Formula & Space group & Case & Theory & Result \\
\hline
cesium tetrafluorooxovanadate(V) (CsVOF₄) & Pnma & - & r²SCAN & electron density of states mass 50 m_e; effective density of conduction states at 300 K 8.8e+21 per cm³; distance to the next conduction band 0.00 eV; hole mass 14 m_e; hole density of states mass 18 m_e; effective density of valence states at 300 K 2e+21 per cm³ \\
YMg₄Au₂ & P4₂/mnm & - & r²SCAN & resistivity times mean free path along worst axis 17.4 ×10⁻¹⁶ Ω m² \\
Ta₄Pd₃Te₁₆ & C2/m & - & r2SCAN+rVV10 & nearest neighbours (Ta–Te) 2.65 Å; nearest neighbours (Pd–Te) 2.68 Å \\
Na₃Sn₂ClF₆ & R3̄c & Mössbauer hyperfine parameters of 119Sn & r²SCAN & isomer shift against CaSnO3 or SnO2 (Sn) 3.20 mm/s; quadrupole splitting (Sn) 2.24 mm/s; field gradient Vzz (Sn) -27.1 ×10²¹ V/m²; field gradient's asymmetry (Sn) 0.00 \\
ErNi₂P₂ & I4/mmm & - & r²SCAN & interband ε2 (3 eV) 12; interband ε2 (5 eV) 7.8 \\
LaAl₃(BO₃)₄ & R32 & - & r²SCAN & elastic constant (C11) 391 GPa; elastic constant (C12) 203 GPa; elastic constant (C13) 105 GPa; elastic constant (C33) 244 GPa; elastic constant (C44) 74.1 GPa; elastic constant (C14) 19.4 GPa \\
Pd5GeSb & P4/mmm & - & r²SCAN & energy of formation -0.45 eV/atom \\
YPdAu₂ & Pmmn & - & r²SCAN & unscreened plasma energy of free electrons 4.92 eV; least unscreened plasma energy over polarisations 3.97 eV; lowest plasmon 11.01 eV; sunlight absorbed by an opaque piece 44 %; daylight through a 10 nm film 31 %; width of hyperbolic range 0.00 eV \\
ordered Mg₀.₇₅Zn₀.₂₅Ga & C2/m & - & r²SCAN & mean Bader basin volume (Mg) 7.0 Å³; mean Bader basin volume (Zn) 22.2 Å³; mean Bader basin volume (Ga) 26.6 Å³ \\
strontium yttrium tantalate (Sr₂YTaO₆) & C2/m & - & r²SCAN & elastic constant (C44) 69.1 GPa; elastic constant (C55) 89.2 GPa; elastic constant (C66) 55.4 GPa; elastic constant (C15) 7.0 GPa; elastic constant (C25) -17.5 GPa; elastic constant (C35) -20.9 GPa \\
BiMnSn₂Se₅ & Cmc2₁ & - & HSE & calculated band gap 0.00 eV \\
FrMgPO4·6H2O & F-43m & - & r²SCAN & volume 10.1 Å³/atom \\
RbNbTeO₆ & Imma & - & HSE & calculated band gap 4.08 eV \\
Ti₅RhPt₄ & P4/mmm & - & r²SCAN & states at the Fermi level per eV per atom of its element (Ti 3d) 0.94; states at the Fermi level per eV per atom of its element (Rh 4d) 0.27; states at the Fermi level per eV per atom of its element (Pt 5d) 0.21 \\
CsPaPo₃ & Pm3̄m & - & HSE & calculated least direct gap 0.67 eV; calculated band gap with spin-orbit coupling 0.00 eV \\
Li₂Pd₃P & R3̄m & - & r²SCAN & colour CIELAB (L*) 73; colour CIELAB (a*) -4; colour CIELAB (b*) 0.00; colour CIELAB (C*) 4 \\
Zr₂Pd₂In & P4₂/mnm & - & r²SCAN & mean interband ε2 from 800 to 2500 nm 36 \\
Ba₆As₃IBr₂ & C2/m & - & r2SCAN+rVV10 & nearest neighbours (Ba–As) 3.21 Å; nearest neighbours (Ba–Br) 3.54 Å; nearest neighbours (Ba–I) 3.60 Å \\
CaY₂Te₄ & Cmcm & - & r2SCAN+rVV10 & electron mass (along a) 0.24 m_e; electron mass (along b) 0.87 m_e; electron mass (along c) 1.4 m_e \\
C10H10N2O4 & P-1 & - & r2SCAN+rVV10 & energy of formation -0.26 eV/atom \\
Ba₆N₃Br₂Cl & C2/m & - & HSE & calculated band gap 1.90 eV \\
ScHf₃Al₈ & P3m1 & - & r²SCAN & states at the Fermi level per eV per atom of its element (Sc 3d) 0.82; states at the Fermi level per eV per atom of its element (Hf 5d) 0.95; states at the Fermi level per eV per atom of its element (Al 3p) 0.090 \\
Ca₂AcPaSe₆ & R3 & - & r2SCAN+rVV10 & calculated band gap 1.90 eV \\
KAg₂Br₄ & C2/c & - & r2SCAN+rVV10 & volume 29.4 Å³/atom \\